Task: estimate the r2SCAN+rVV10 result for AgAlAs2K2 [Ibam, #72].
Answer: principal EFG component Vzz at the K site 0.44 ×10²¹ V/m², potassium electric field gradient (EFG) asymmetry parameter 0.92, modulus of the potassium nuclear quadrupole coupling e²Qq/h 0.634 MHz, highest pure quadrupole resonance frequency of potassium 0.359 MHz, principal EFG component Vzz at the Ag site 4.05 ×10²¹ V/m² and silver electric field gradient (EFG) asymmetry parameter 0.12